DFT results

HSE06 on r2SCAN geometries predicts that an O atom (bonded to 2 In and 2 Ga; 3.27 Å from the defect) at an O vacancy holding two H (charge 0; as two H on metals; the missing O was bonded to 2 Ga and 1 Zn; nearest metals Zn at 1.8 Å, Ga at 2.0 Å, Ga at 2.2 Å, In at 3.6 Å and Zn at 3.7 Å) in amorphous InGaZnO4 generated with a cooling rate of 270 K/ps (remark: such values missed their lab check; a learned potential made the glass; includes a lasting rearrangement of the glass) has a quadrupole coupling C_Q of ¹⁷O of 1.51 MHz.